Calculated properties

Q: What does PET-OMat-S (machine-learned potential) give for HfZrNbN3 (Imm2)?
A: The shear modulus (Hill average) is 120.5 GPa, the Young's modulus (Hill average) is 312.8 GPa, the Poisson's ratio (Hill average) is 0.298, the longitudinal speed of sound in a polycrystal is 6.586 km/s, the transverse speed of sound in a polycrystal is 3.536 km/s and the elastic Debye temperature is 519.0 K.

In the lab, ZrO2 (tetragonal, P42/nmc) shows a mean surface energy of 0.9 J/m² (nanostructure, surface enthalpy, nanocrystalline samples, area from XRD crystallite size, oxide melt solution calorimetry).
Q: What does PBE give for the (100) surface of ZrO2 (P42/nmc) (9.1 Å film)?
A: The surface energy is 1.3 J/m².